CsN3O4 (#29), (100) surface, top layer O, then Cs and N, from the bulk band edges; DFT-r2SCAN; electron affinity 3.18 eV